First-principles data

Task: estimate the GGA-PBEsol result for Mn3FeHg2Al2 [Fmmm] (same cell size and shape as Mn3FeZn2Al2).
Answer: calculated energy gap 0.00 eV

Q: What does HISS give for Pt2Pd3Ni3 [Pmmm] (same cell size and shape as Fe2Pd3Ni3) (remark: doubtful: the cell isn't fully relaxed)?
A: The calculated energy gap is 0.00 eV.

Task: estimate the PBEsol+DMFT result for full-Heusler MnCo2Si ((001)-plane biaxial strain: -1.2%).
Answer: calculated energy gap 0.00 eV
Experimentally, unstrained MnCo2Si (full-Heusler, Fm-3m) has a band gap of 0 eV (metallic, no gap).

Task: estimate the HSEsol result for PbSnCdSe3 [I4mm].
Answer: calculated energy gap 0.00 eV